1. Si₀.₅Ge₀.₅(100)-(2×1):H (1 H per dimer atom), reaction Ge-H* + Ge2H6 → Ge-GeH2(GeH3)* + H2, 1.22 nm² cell: ωB97M-V//r²SCAN+rVV10 (remark: not checked against measurements; one random arrangement of the alloy) reaction energy (from the separated reactants to the adsorbed products) -0.63 eV, reaction energy (from the separated reactants to the separated products) -0.55 eV, desorption energy of the gaseous product 0.08 eV
2. elementary step H* + Ru(CH₃CH(CH₂)CH₃)Cl₃* → CH₃CH(CH₃)CH₃* + RuCl₃* on RuAl(100) (Al termination): harmonic transition-state theory on r²SCAN+rVV10//rev-vdW-DF2 (remark: the same calculation in rev-vdW-DF2 missed its lab check on barriers; a bond is so stretched that an adsorbate may be little more than its pieces) log10 of the backward rate constant in s⁻¹ (300 °C, per site at unit coverages) 11.3
3. H interstitial in an amorphous Ga-Zn mixed oxide (Ga:Zn = 2:1 by moles of metal), mean over samples: HSE06 + transition-state theory with r²SCAN prefactors (remark: a learned potential made the glass; the activation energy is too high, to judge by measurements) log10 of the defect's diffusivity in cm²/s (charge +1, at 100 °C) -17.9, log10 of the defect's diffusivity in cm²/s (charge +1, at 200 °C) -14.4, log10 of the defect's diffusivity in cm²/s (charge +1, at 300 °C) -12.2, log10 of the defect's diffusivity in cm²/s (charge +1, at 400 °C) -10.6
4. surface reaction Si₂H₆(ads) → SiH₃SiH₂(ads) + H(ads) on C49-TiSi₂(021) with Si termination (lattice parameters a < c < b): harmonic transition-state theory on RPBE//rev-vdW-DF2 (remark: the reactant is unbound in this method, so this means little) log10 of the forward rate constant in s⁻¹ (200 °C) 11.9, log10 of the forward rate constant in s⁻¹ (300 °C) 12.0, log10 of the forward rate constant in s⁻¹ (400 °C) 12.1
5. α-Al₂O₃, C–N defect pair (C_Al–N_O), charge +1, spin 1/2, about C1 symmetry, nucleus: O with 3 Al at 1.80 to 1.93 Å, 2.49 Å from the atom with the most spin: r²SCAN on HSE06 geometries (remark: this charge is never the stable one; in a test radical the isotropic part was over 25% off the all-electron value) isotropic ¹⁷O hyperfine coupling a -48.2 MHz, axial ¹⁷O hyperfine coupling b (A∥ = a + 2b) -39.5 MHz
6. isolated system of one neutral zinc atom and one neutral mercury atom, lowest electronic state found, relative to the separate atoms: scalar-relativistic MP2 (remark: not checked against measurements) interaction energy (0.8 Å apart) 505.8 eV, interaction energy (0.9 Å apart) 313.3 eV, interaction energy (1 Å apart) 199.5 eV, interaction energy (1.1 Å apart) 128.3 eV, interaction energy (1.2 Å apart) 82.27 eV, interaction energy (1.3 Å apart) 53.16 eV
7. Zn(iPr)2 adsorbed on bare Cu(111), coverage 0.67 per nm², intact: r²SCAN+rVV10 (remark: at best metastable, as a reacted form is lower in r2SCAN+rVV10) net Bader charge on the adsorbate -0.02 e, work function change on adsorption -0.45 eV
8. AsGa, N–vacancy defect pair (N_As–V_As), charge 0, spin 1/2, about C1 symmetry, nucleus: Ga with 1 N at 2.04 Å and 3 As at 2.49 to 2.50 Å, 3.41 Å from the atom with the most spin: PBEsol on HSE06 geometries (remark: this charge is never the stable one; the isotropic part lacks core polarization) isotropic ⁶⁹Ga hyperfine coupling a 105 MHz, axial ⁶⁹Ga hyperfine coupling b (A∥ = a + 2b) 4.28 MHz
9. O_Ir defect 3.5 Å beneath the Si-terminated (011) surface of IrSi, axes b < a < c, O relaxes off the site: RPBE on rescaled rev-vdW-DF2 geometries (remark: the same calculation in rev-vdW-DF2 missed its lab check on pure metals) substitution energy (O taken from gaseous H2O minus H2, Ir returned to solid Ir) 2.30 eV
10. c-In₂O₃, Co replacing In, charge 0, spin 2, on the In site with 6 O at a mean 2.18 Å, about S6 symmetry, nucleus: In with 6 O at 2.13 to 2.23 Å, 3.31 Å from the atom with the most spin, mean of 6 alike: PBEsol on HSE06 geometries quadrupole coupling eQVzz/h of ¹¹⁵In 108 MHz, net spin on the atom (in its Voronoi cell) 0.003 electrons
11. Si₃₆O₇₅H₆ model of amorphous SiO₂ with a 1:6 OH-to-Si ratio, one N2 molecule: transition-state theory on rev-vdW-DF2 on r²SCAN+rVV10 geometries (remark: not checked against measurements; the glass is a bond-switching model; uncertain by an order of magnitude or more; a real film may be far more permeable; in some cells the top is approximate, as no saddle converged, or the barrier is only a lower bound for its path) log10 of the permeability in mol/(m s Pa) (dilute gas, 25 °C, median over 5 cells) -28.9, log10 of the permeability in mol/(m s Pa) (dilute gas, 200 °C, median over 5 cells) -23.6, log10 of the permeability in mol/(m s Pa) (dilute gas, 400 °C, median over 5 cells) -20.9
12. methyl-functionalized amorphous SiO₂ (model of SiOCH) with 2.8 Si-CH₃/nm² and 1.4 OH/nm², (benzene)(1,3-cyclohexadiene)ruthenium adsorbed on a full inhibitor layer of acetic acid (bound by AcOH + OH* → C2H3O2* + H2O; 0.7 per nm²), 1.45 nm² cell: rev-vdW-DF2//r²SCAN+rVV10 (remark: not checked against measurements; one patch of a glass that a learned potential made; the slab may have a lower form) molecular adsorption energy (negative if bound) -0.54 eV